{"compound": "S-doped Σ13 (431)[1̄11] symmetric tilt grain boundary in bcc Mo", "system": "1 solute atom per 1.01 nm²", "method": "r²SCAN", "remark": "not checked against measurements", "E(solute at its as-cleaved free-surface site) − E(solute on a substitutional site in bulk Mo) [eV]": -4.56}
{"compound": "zinc at the coincidence-lattice interface between the (001) faces of Mo and TiN", "system": "Γ = 1/0.79 atoms/nm², 8:9 interface supercell, twisted by 45°, TiN lattice strained -0.7% and -0.7%", "method": "r²SCAN", "remark": "not checked against measurements; an idealized interface, with no sites tried inside the TiN", "E_seg^FS, solute from a bulk substitutional site in Mo to the Mo fracture surface (negative = binding) [eV]": -1.71}